First-principles data

ordered GaTe0.25S0.75 in P3m1, #156, neutral Te antisite on the S site (TeS) (site 1 of 3), 32 atoms per supercell by r²SCAN+D3(BJ) -> mean outward shift of the defect site's first shell of neighbours 0.109 Å, largest shift of a host atom 0.115 Å
GdAu2Si2 in P4/nmm, neutral Si vacancy (5-fold site), 30-atom cell by PBEsol (remark: doubtful: a reported test of magnetic order or of stability may not show what is said of it) -> mean outward shift of the defect site's first shell of neighbours -0.395 Å, largest shift of a host atom 1.594 Å
In4Al3AsSb6 in P1, #1, neutral As antisite on the In site (AsIn) (site 3 of 4), 28 atoms per supercell by r²SCAN -> mean outward shift of the defect site's first shell of neighbours 0.000 Å, largest shift of a host atom 0.104 Å
Hf2Zr2N3 in P-1, neutral N vacancy (next to 3 Hf and 3 Zr), 28-atom cell by r²SCAN -> mean outward shift of the defect site's first shell of neighbours 0.031 Å, largest shift of a host atom 0.061 Å
Zr2Pd3Te10 in P-1, #2, neutral vacant Te site (VTe) (site 3 of 5), 30 atoms per supercell by rVV10 -> mean outward shift of the defect site's first shell of neighbours 0.203 Å, largest shift of a host atom 0.271 Å
Hf4MoC5 in R-3m, #166, neutral vacant C site (VC) (site 2 of 3), 30 atoms per supercell by r²SCAN -> mean outward shift of the defect site's first shell of neighbours 0.093 Å, largest shift of a host atom 0.093 Å
ordered Ba0.5Sr0.5Zn in R3m, #160, neutral Ba antisite on the Sr site (BaSr), 28 atoms per supercell by r²SCAN -> mean outward shift of the defect site's first shell of neighbours 0.015 Å, largest shift of a host atom 0.051 Å
ordered Mg0.5Cd0.5S0.5Se0.5 in Cm, #8, neutral Se antisite on the S site (SeS) (next to 2 Cd and 2 Mg), 36 atoms per supercell by HSE06 -> mean outward shift of the defect site's first shell of neighbours 0.088 Å, largest shift of a host atom 0.110 Å
YAu2Si2 in I4/mmm, neutral Y vacancy, 25-atom cell by r²SCAN -> mean outward shift of the defect site's first shell of neighbours -0.005 Å, largest shift of a host atom 0.037 Å
CsKIn2I4 in P2/m, neutral In vacancy (site 2 of 2), 32-atom cell by r²SCAN -> mean outward shift of the defect site's first shell of neighbours 0.016 Å, largest shift of a host atom 0.244 Å
ordered Si0.5Ge0.25Sn0.25 in Imm2, #44, neutral vacant Si site (VSi) (next to 1 Ge, 1 Si and 2 Sn), 32 atoms per supercell by PBEsol -> mean outward shift of the defect site's first shell of neighbours -0.298 Å, largest shift of a host atom 0.478 Å
LaYAgAl in F-43m, #216, neutral Ag antisite on the Al site (AgAl), 32 atoms per supercell by r²SCAN (remark: doubtful: the cell's symmetry or starting geometry may have kept it from a lower structure) -> mean outward shift of the defect site's first shell of neighbours -0.012 Å, largest shift of a host atom 0.035 Å